## acid dissociation [RuO(OH)4] ⇌ [RuO3(OH)(H2O)]⁻ + H⁺ in water
PBE0-D3(BJ)/SMD//B3LYP-D4 with no outer waters and a literature proton hydration energy results
remark: the same calculation in ωB97M-V/SMD missed its lab check; the method's mean absolute error on like measurements is 4.1 log units
pKa (25 °C): 8.5

## amorphous SiO2 with one OH group to six Si (modelled as Si36O75H6), reaction Si-O + H2O → Si-OH + H-O of one molecule with one Si-O bond, at one 1.62 Å bond picked for a low product, with the attacked Si bonded to 4 O, and the leaving O to 2 Si at an angle of 152° to the bond
PBE0-D3(BJ) on r2SCAN+rVV10 geometries results
remark: barely checked against measurements; the glass is a bond-switching model; probably about 0.2 eV too low, to judge by coupled cluster on molecules
relative TS energy ΔETS (w.r.t. the gas-phase reactant and guest-free glass): 0.95 eV
barrier height from the molecule's lowest-energy configuration adjacent to the bond: 1.67 eV

## α-cristobalite SiO2(101) surface with a single-silanol density of 4.9 nm⁻², reaction O-AlMe2* + NH3 → O-AlMe(NH2)* + CH4 (co-reactant's ligand exchange; following O-H* + AlMe3 → O-AlMe2* + CH4; the grafted Al is bonded to one O and one OH of the surface), 1.63 nm² surface cell
r2SCAN+rVV10 results
TS distance between the Al and N atoms that become bonded: 1.95 Å
TS distance between the H and O atoms that become bonded: 1.71 Å
TS distance between the H and C atoms that become bonded: 1.29 Å
TS bond length of the N–H bond that is cleaved: 1.05 Å
TS bond length of the O–H bond that is cleaved: 1.36 Å
TS bond length of the Al–C bond that is cleaved: 2.10 Å

## GaF3(01-12) surface at its five-coordinated site, reaction Ga(TMEDA)* + 3 F* → Ga vacancy + GaF3(TMEDA)(g) (TMEDA = tetramethylethylenediamine) at a top Ga atom (originally bonded to 5 F), 2.01 nm² surface cell
RPBE//r2SCAN+rVV10 results
remark: not checked against measurements
E_des of the etch product: 1.45 eV

## silylation channel of the gas-phase InCl3 + SiH2Cl2 reaction leading to In(SiHCl2)Cl2 + HCl
CCSD(T)//ωB97X-D3(BJ) results
remark: not checked against measurements
reaction enthalpy ΔHr (298 K): 69.8 kJ/mol

## amorphous TiO2 with 4.1 OH/nm², inhibitor layer of pyridine (bound by pyridine + H* → C5H6N*), 1.46 nm² supercell
HSE06-D3(BJ)//r2SCAN+rVV10 results
remark: r2SCAN+rVV10 missed its lab check on layers' densities and losses; one more molecule would fit; one patch of a glass that a learned potential made
incremental reaction energy per molecule from 0.7 to 1.4 molecules per nm²: -1.12 eV
incremental reaction energy per molecule from 1.4 to 2 molecules per nm²: -0.85 eV

## hydroxylated m-HfO2(-111) (2.3 terminal OH and 2.3 μ-OH per nm²), band of the skeletal bend at Si bonded to two C, N and O (mixed with the Hf-O stretch of O bonded to Hf and Si; the higher in wavenumber of 2 such; one mode per cell) at the reacting site after the step O-H* + SiMe2(NMe2)2 → O-SiMe2(NMe2)* + HNMe2, cell area 1.3 nm²
r2SCAN+rVV10 results
remark: not checked against measurements; the product may have lower forms; less sure, as it couples to atoms that were held
IIR per cell (E ⊥ surface): 30 km/mol

## β-Si3N4 (P63/m), Bi on Si's site, net spin 1 μB at charge 0 and 0 μB at charge -1, in a metastable form at charge -1
HSE results
remark: one charge is never the lowest (negative U); such values missed their lab check
PL band width W(0 K) for electron capture by the 0 state: 0.42 eV
full width at half maximum of the emission band at 0 K for hole capture at charge -1: 0.46 eV

## bare Cu(111) versus methylated amorphous SiO2 (a model of SiOCH), with 2.8 Si-CH3 and 1.4 OH per nm², initial uptake of AlCl3 after the inhibitor butanethiol (100 Pa; a layer with a one-molecule gap in each cell wherever it stays), precursor at 10 Pa
transition-state theory on rev-vdW-DF2//r2SCAN+rVV10 (no better than guessing on published processes) results
remark: this method missed its lab check on sticking probabilities; first steps on ideal surfaces, not a film's selectivity; one patch of a glass that a learned potential made; the limits are for a further step that takes 1 s or no time; the slab may have a lower form; this approach missed its lab check on selectivity; uptake on Cu(111) is rough
lower limit of log_10[R_uptake(Cu(111))/R_uptake(SiOCH)] at 150 °C: -7.5
lower limit of log_10[R_uptake(Cu(111))/R_uptake(SiOCH)] at 250 °C: -9.2
upper bound for the uptake rate on Cu(111) relative to that on SiOCH, as log10, at 150 °C: -4.2
upper bound for the uptake rate on Cu(111) relative to that on SiOCH, as log10, at 250 °C: -4.1

## the reaction AlH2(CH2CHCH2)* → AlH2* + CH2CHCH2* on Al/Ir-terminated IrAl(110)
rev-vdW-DF2 results
remark: this method missed its lab check; a bond is so stretched that an adsorbate may be little more than its pieces; the barrier may be far too high, as the path may not begin at the reactant's lowest pose; an earlier saddle may be higher
transition-state energy relative to the adsorbed reactant: 1.33 eV

## stepped (000-1) surface of 4H-SiC (bilayer step height), all other surface sites capped by H, reaction SiHCl(g) → SiHCl* (addition to dangling bonds; one Si atom bonds to the bare site) at a bare Si atom at a step's edge, Si-H at a neighbouring site, 2.62 nm² periodic surface cell
r2SCAN+rVV10 results
remark: not checked against measurements
ΔE_rxn from the separated reactants to the product: -2.38 eV

## thermal ALD of Rh on Rh(111) from Rh(MeCp)(chd), then HI, then H2, doses: 10 Pa for 2 s then 100 Pa for 10 s then 100 Pa for 10 s, with 5 s purges, chd: 1,3-cyclohexadiene
a mean-field microkinetic model on rev-vdW-DF2 (worse than guessing on published processes) results
remark: this model missed its lab check; the model has no sink for the precursor's carbon, so any that stays limits growth; the precursor may go on decomposing, so the real window may end far lower; the film may be impure; by-products leave only because the model's crowding weakens their binding
low-temperature edge of the ALD window for temperatures scanned from 50 to 400 °C: 375 °C